Formula; System; Method; Remark; Net Ru growth per cycle (100 °C) [atoms/nm²]
ruthenium deposition on Ru(10-11) by thermal ALD, pulsing 1,1′-diethylruthenocene, O2 and H2 in turn; doses: 10 Pa for 2 s then 100 Pa for 10 s then 100 Pa for 10 s, with 5 s purges; a mean-field microkinetic model on r²SCAN+rVV10//rev-vdW-DF2 (worse than guessing on published processes); "this model missed its lab check; the model has no sink for the precursor's carbon, so any that stays limits growth; saturation is unsure, as dense layers rebuild the surface; no growth of Ru; that may be false, as this functional puts deposition too far uphill"; 0.00